crystal & space group & case & functional & result \\
\hline
β-Si3N4 & P63/m & C on N's site next to C on Si's site, charge 0, spin 1/2, on the N site with 3 Si at a mean 1.73 Å, about Cs symmetry, nucleus: C with 3 N at 1.53 to 1.54 Å and 1 C at 1.55 Å, part of the defect, 1.55 Å from the atom with the most spin & r2SCAN on HSE06 geometries & net spin on the atom (in its Voronoi cell) -0.009 electrons \\
zinc-blende SiGe & F-43m & vacancy of Si next to interstitial H, an ordered alloy, charge -1, spin 1, about C3v symmetry, nucleus: Ge with 3 Si at 2.40 to 2.43 Å and 1 H at 2.74 Å, with the most spin, mean of 3 alike & HSE06 hybrid DFT & net spin on the atom (in its Voronoi cell) 0.300 electrons; net s spin on the atom (in its PAW sphere) 0.058 electrons; net p spin on the atom (in its PAW sphere) 0.134 electrons; net d spin on the atom (in its PAW sphere) 0.001 electrons \\
4H-SiC & - & nickel interstitial, 4H polytype, charge +2, spin 1, about C3v symmetry, nucleus: Si with 4 C at 1.79 to 1.98 Å and 1 Ni at 2.15 Å, 2.15 Å from the atom with the most spin, mean of 3 alike & PBEsol on HSE06 geometries & net spin on the atom (in its Voronoi cell) 0.018 electrons \\
diamond cubic Si & Fd-3m & In on Si's site next to interstitial Fe, charge 0, spin 3/2, about C2v symmetry, nucleus: Si with 4 Si at 2.35 to 2.36 Å, 5.95 Å from the atom with the most spin, mean of 2 alike & DD-PBE0 on HSE06 geometries & net spin on the atom (in its Voronoi cell) 0.016 electrons \\